Computed values

At the PET-OMAD-S (machine-learned potential) level, B3N2As [P3m1] shows a cell volume per atom of 8.2 A^3/atom.